Simulation summary

Task: estimate the LDA result for tetragonal ZrTiZn (I4mm, no. 107).
Answer: volume per atom 17.2 Å3/atom

Q: What does BEEF-vdW give for tetragonal HfRu2B2 (I4/mmm, no. 139)?
A: The volume per atom is 12.2 Å3/atom.

Q: What does PBEsol give for rhombohedral InVO2 (R-3m, no. 166) (+4.5% [0001]/[1-100] shear strain)?
A: The calculated energy band gap is 0.00 eV.

Q: What does MACE-MPA-0 (machine-learned potential) give for tetragonal Sc2TiAlC (P4/mmm, no. 123)?
A: The elastic constant C44 is 87.97 GPa, the Hill-averaged Poisson ratio is 0.194, the aggregate compressional wave velocity V_P is 7.892 km/s, the S-wave velocity of the polycrystalline material is 4.864 km/s and the elastic-constant Debye temperature T_D is 622.5 K.

Task: estimate the N12 result for CaMg2Ag2 (I4/mmm).
Answer: lowest zone-center optical phonon frequency (negative if imaginary) 88.27 cm-1

Q: What does r2SCAN give for rhombohedral KFe2IO6 (R3, no. 146) (remark: without LO-TO splitting)?
A: The ω_max(Γ) is 702 cm-1.

Q: What does PBEsol give for tetragonal RbMgTlF4 (I4mm, no. 107)?
A: The ΔE_f is -2.80 eV/atom.

Q: What does PBEsol give for cubic Ag3NbS4 (I-43m, no. 217) (remark: without LO-TO splitting)?
A: The ω_max(Γ) is 385 cm-1.

Task: estimate the r²SCAN+rVV10 result for tetragonal BaTe3 (P-421m, no. 113).
Answer: calculated direct band gap 0.867 eV

Q: What does LDA give for monoclinic Hf2ZrTe5Se (Cm, no. 8)?
A: The calculated energy band gap is 0.00 eV.

Q: What does HISS give for Ba4Au2AsP (P2/m) (remark: doubtful)?
A: The conduction-band effective mass is 0.33 mₑ.

Task: estimate the vdW-DF-cx result for monoclinic InZn2 (C2/m, no. 12).
Answer: electronic DOS in a window of about ±0.2 eV centered on the Fermi energy 0.288 states/eV per atom